Computed values

DFT-HSE06 gives an O vacancy near the interface of amorphous ZrO2 on amorphous Al2O3 (5.7 Å into the amorphous ZrO2 from interface 1, at a site bonded to 3 Zr) (remark: one site in one model; the glass itself may hold the carrier; this method missed its lab check) a thermodynamic charge-state transition energy (+1/0) measured from the valence band top of amorphous ZrO$_{2}$ of 4.47 eV, an E$_{C}$ − E$_{t}$ (+1/0, a-ZrO$_{2}$) of 0.60 eV, a thermodynamic charge-state transition energy (+1/0) measured from the valence band top of amorphous Al$_{2}$O$_{3}$ of 4.49 eV and an E$_{C}$ − E$_{t}$ (+1/0, a-Al$_{2}$O$_{3}$) of 0.95 eV.